CsSbO2 in No. 15 was studied in r²SCAN+rVV10, where its G equals 14 GPa and its modulus of elasticity in tension equals 37 GPa.

Within r²SCAN+rVV10, Rh2CoSb in No. 139 is found to have a mean atomic volume of 14.4 Å^3/atom.

Within HSE06, melilite-type Sm2Be2SiO7 (remark: 4f moments left out) is found to have a net magnetization of 0.00 Bohr magnetons per atom.

Re3P in No. 121 was studied in PBE, where its compression modulus equals 281 GPa.

Within r2SCAN, Al2(BO3)F3 in No. 155 is found to have a density of 3.31 g/cm^3, an energy above the convex hull of competing phases of 312 meV per atom and an atomization energy per atom of 5.80 eV/atom.

Li3AgF5 in No. 167 was studied in r2SCAN, where its site magnetic moment (max.) equals 0.44 μB, its net magnetization equals 0.00 T and its energy advantage of parallel spin alignment over the best alternative arrangement equals -31.3 meV per magnetic atom.

HfTi2N2 in Immm was studied in r2SCAN, where its mean atomic volume equals 12.3 Å^3/atom.

LiCuFe2F8 in No. 2 was studied in r²SCAN+U, where its mean atomic volume equals 11.3 Å^3/atom.

Within r²SCAN+rVV10, HgAu2S4 in No. 2 is found to have a mean atomic volume of 22.6 Å^3/atom.

Ba2AlRuO6 in P4/mmm was studied in r2SCAN, where its density equals 6.71 g/cm^3, its energy above the convex hull of competing phases equals 31 meV per atom and its atomization energy per atom equals 5.60 eV/atom.

Within r2SCAN, K3NaCaAs2 in No. 115 is found to have a mean atomic volume of 29.2 Å^3/atom.

Within r²SCAN+U, CuNiF4 in No. 109 is found to have a maximum altermagnetic splitting ΔE_max of 0.22 eV, a mean altermagnetic band splitting of 0.045 eV and an E(lowest non-altermagnetic order) − E(lowest altermagnetic order) of 8.5 meV per magnetic atom.

Within r2SCAN, CsTi2Se2 in No. 139 is found to have a density of 5.00 g/cm^3, an energy above the convex hull of competing phases of 96 meV per atom, an atomization energy per atom of 4.15 eV/atom and a density of states at the Fermi level of 0.35 per eV per atom.

Within HSE06, LiFe5O8 in No. 166 is found to have a calculated bandgap energy of 2.44 eV. Experimentally, Li0.5Fe2.5O4 (alloy) has an optical gap of 2.4 eV (absorption edge, (111) epitaxial film on sapphire).

Within PBE, TiO2 in No. 164 is found to have a net magnetization of 0.00 Bohr magnetons per atom.

L21 Ni2TiSn was studied in PBEsol, where its density equals 8.56 g/cm^3 and its density of states at the Fermi level equals 0.62 per eV per atom. Experimentally, Ni2TiSn (Fm-3m) has a density of 8.35 g/cm³ (AlCu2Mn type, powder, X-ray density).

Within r2SCAN, CuHfNS in No. 129 is found to have a ΔEf of -1.14 eV/atom.

Ta2WCP in Cmcm was studied in r2SCAN, where its mean atomic volume equals 13.5 Å^3/atom.

Within PBEsol+DMFT at 600 K, paramagnetic, LiCu3O4 in No. 65 (double counting: following, kelvin: 600) is found to have an energy gap from paramagnetic DMFT of 0.0 eV, a DMFT mass renormalization of 5.1, a DMFT-calculated electronic heat capacity coefficient per f.u. of 36.1 mJ/(mol K²), a maximum persistent local magnetic moment along one axis in the paramagnetic state (DMFT) of 0.6 μB and a highest DMFT-calculated instantaneous local moment along the quantization axis of 0.93 μB.

Within PET-OMATPES, in a cluster expansion on structures that the potential relaxed and DFT didn't, NaGdTi2O6 in No. 31 (pair: Gd Na) is found to have an ordering energy ΔE_ord (CE trained on ML potential energies) of -10 meV per atom.

Within r2SCAN, Ce2AsO2 in No. 194 is found to have a compression modulus of 112 GPa.

Within PBE, Cs6PtTe2 in No. 71 is found to have a ΔEf of -0.70 eV/atom.

Within a learned potential, on a structure that the potential relaxed and DFT didn't, GaGe2As3 in R3m is found to have a MLIP-relaxed volume (no DFT relaxation) of 22.62 Å^3/atom, a MLIP formation energy (MLIP-relaxed structure, no DFT relaxation) of -0.120 eV/atom and a MLP-predicted formation energy with respect to competing phases for a structure relaxed by the MLP only, without DFT of 69 meV per atom.

Within HSE06, trirutile-type LiFe2F6 is found to have a calculated minimum direct energy gap of 0.94 eV.